Computed values

* a Σ11(113) grain boundary in Cu with its tight atom taken out, in a 2-fold cell: LDA (SIESTA, on a learned potential's structure, single-ζ) specific resistance 0.2113 fΩ m²
* S-doped Cu Σ17(410) grain boundary (spacious substitutional site): LDA (CP2K, unrelaxed, basis: double-ζ polarised, mesh ang: 28, transmission mesh ang: 130) specific resistance 0.5492 fΩ m²
* Ru (10-11) GB with C_i at site 1 in a 2× cell: r2SCAN (our DFT code, on a learned potential's structure) specific resistance 0.5326 fΩ m²
* Ir Σ9(221) GB with interstitial Si at site 1: LDA (SIESTA, on a learned potential's structure, basis: double-ζ polarised, mesh ang: 28, transmission mesh ang: 130) specific resistance 0.6581 fΩ m²
* S-doped Σ7(0001) Ru twist boundary (spacious substitutional site): LDA (CP2K, on a learned potential's structure) specific resistance 0.5489 fΩ m²
* Co Σ5(310) GB + V_Co (tight site): LDA (SIESTA, on a learned potential's structure, single-ζ) specific resistance 0.6206 fΩ m²
* Σ17(530) boundary in molybdenum whose interstice 2 is occupied by oxygen: LDA (CP2K, unrelaxed, minimal basis) specific resistance 0.5589 fΩ m²
* Σ = 5 (210) iridium grain boundary with phosphorus segregated to the tight substitutional site: LDA (SIESTA, unrelaxed, basis: double-ζ polarised) specific resistance 0.8813 fΩ m²
* Σ3(112) grain boundary in W with S at interstitial site 1 and substitutional O at the loose site, in a 2-fold supercell: LDA (CP2K, on a learned potential's structure) specific resistance 1.748 fΩ m²
* Ru (11-24) grain boundary (structure 2): r2SCAN (our DFT code, on a learned potential's structure) specific resistance 0.6449 fΩ m²
* O-doped Ru (10-11) GB (substitutional, tight site): r2SCAN (CP2K, on a learned potential's structure, mesh ang: 40, transmission mesh ang: 200) specific resistance 0.5344 fΩ m²
* Σ19(116) grain boundary in Cu with C at interstitial site 1 and substitutional C at the loose site: LDA (CP2K, on a learned potential's structure) specific resistance 0.3857 fΩ m²
* Cu Σ11(113) grain boundary with O substituted at the tight site in a 2-fold supercell: LDA (SIESTA, on a learned potential's structure, single-ζ) specific resistance 0.8836 fΩ m²
* Cu Σ13(320) GB (×2 cell) + C_i (site 1) + S_i (site 3) + C_Cu (loose site): r2SCAN (our DFT code, on a learned potential's structure) specific resistance 0.8873 fΩ m²
* a Σ13(510) grain boundary in W with P in hole 1 and its roomy atom taken out: r2SCAN (our DFT code, on a learned potential's structure) specific resistance 1.536 fΩ m²
* Mo Σ5(100) twist GB, configuration 2, with a tight-site vacancy: LDA (SIESTA, on a learned potential's structure, single-ζ) specific resistance 0.8946 fΩ m²
* a Σ5(210) grain boundary in Rh with S in hole 1 and Si for its tight atom: LDA (CP2K, on a learned potential's structure) specific resistance 1.245 fΩ m²
* Mo Σ3(110) twist GB co-doped with S and C on the large- and small-volume substitutional sites, respectively: LDA (SIESTA, on a learned potential's structure, single-ζ) specific resistance 1.036 fΩ m²
* Cl-doped Ru (10-11) GB (substitutional, tight site): LDA (SIESTA, on a learned potential's structure, single-ζ) specific resistance 0.7004 fΩ m²
* Σ5(310) molybdenum grain boundary with sulfur segregated to interstitial site 1 in a 3-fold supercell: LDA (SIESTA, on a learned potential's structure, single-ζ) specific resistance 0.8232 fΩ m²
* a (10-11) grain boundary in Ru with F for its tight atom: LDA (CP2K, on a learned potential's structure) specific resistance 0.4718 fΩ m²
* Σ19(331) grain boundary in Rh with N at interstitial site 1: r2SCAN (our DFT code, on a learned potential's structure) specific resistance 0.6592 fΩ m²
* H-decorated Σ11(113) Rh GB (interstitial positions 1 and 2 occupied): r2SCAN (our DFT code, on a learned potential's structure) specific resistance 0.3293 fΩ m²
* Σ3(112) GB of W with B_i at site 1 and Si_W at the tight site (2× cell): LDA (SIESTA, unrelaxed, basis: double-ζ polarised, transmission mesh ang: 130) specific resistance 1.457 fΩ m²